DFT results

calcium zirconium oxide (#148) was studied in r2SCAN, where its total magnetic moment per atom equals 0.00 μB/atom.